Calculated properties

(Ca, Si) co-doped layered hexagonal AlN with 8.33% Ca and 8.33% Si on the cation sites, layers held flat, Al<sub>40</sub>Ca<sub>4</sub>Si<sub>4</sub>N<sub>48</sub> SQS supercell, one configuration, coherent with wurtzite (0001) at +3% biaxial strain by r2SCAN+rVV10 (remark: not checked against measurements) → unit-cell dimension a 3.235 Å, c 4.311 Å
GaN (space group P6<sub>3</sub>mc), wurtzite, at a fixed hydrostatic pressure of 4 GPa by r2SCAN → length of lattice vector a 3.167 Å, lattice constant c 5.158 Å
rock salt ZnO, unstrained by r2SCAN+rVV10 → unit-cell dimension a 4.254 Å
GaN in the NaCl (B1) structure containing 25% calcium and 25% hafnium on the metal sites, no applied stress, one SQS realization with cell contents Ga<sub>24</sub>Ca<sub>12</sub>Hf<sub>12</sub>N<sub>48</sub> by LDA (remark: not checked against measurements) → unit-cell dimension a 4.494 Å